Calculated properties

HSE06 hybrid DFT run on regular silicon-oxygen bond near the interface of amorphous La₂O₃ on amorphous SiO₂, 2.7 Å into the amorphous SiO2 from interface 1, total charge 0, reaction: among the atoms of Si-O + HF, a step that breaks La-F, La-O, La-O, La-O, La-F, O-Si and O-H and forms La-O, La-O, La-O, La-O, La-H, O-H and Si-F (remark: one path at one site in one model; may include a change elsewhere in the stack; not checked against measurements) finished: total-energy change from initial to final state = 0.47 eV
RPBE run on a single Al adatom at a close-packed step of Au(100) (remark: the same calculation in r2SCAN+rVV10 missed its lab check on metal adatoms; a lower site may have been missed) finished: adatom adsorption energy at the lower step edge, referenced to the isolated atom (negative if bound) = -3.826 eV